Q: What does LAK on r2SCAN geometries give for an O atom (bonded to 2 In and 2 Zn; 3.82 Å from the defect) at interstitial H (charge +1; as a hydroxyl; nearest metals Zn at 2.4 Å, Zn at 2.5 Å, Zn at 2.6 Å, In at 2.7 Å and Zn at 2.9 Å) in amorphous InGaZnO<sub>4</sub> (remark: such values missed their lab check; a learned potential made the glass; includes a lasting rearrangement of the glass)?
A: The nuclear quadrupole coupling constant C_Q of ¹⁷O is 1.93 MHz.